Bi2SSeTe, sheet
functional: r²SCAN
remark: doubtful
VBM depth below vacuum: 6.2 eV

Cd₃S₂Se in C2/m, under biaxial strain of -1.2% in the (001) plane
functional: GGA-PBEsol
lattice parameter a: 16.68 Å
lattice parameter b: 3.832 Å
cell parameter along the c axis: 7.857 Å
ρ: 6.510 g/cc
average nearest-neighbour interatomic distance: 2.657 Å
min. Se–1NN distance: 2.656 Å